Calculated properties

Calculations on ordered Nb0.5Ta0.5Mo2 (Cmmm) with DFT (PBEsol) (remark: without LO-TO splitting) yield a highest zone-center phonon of 271 cm⁻¹. Calculations on In2Ga2AsP3 (R3m) with DFT (r2SCAN) (remark: without LO-TO splitting) yield a highest zone-center phonon of 469 cm⁻¹. With hybrid DFT (HSE06), we obtain for TiIrCoAl (F-43m) (at 4 GPa) a density of states within about 0.2 eV of the Fermi level of 0.202 states/eV per atom, a spin polarisation near the Fermi level of 100 % and a largest spin moment on one atom of 1.578 μB. With DFT (r2SCAN), we obtain for V2PdN (R3m) a formation energy of -0.79 eV per atom.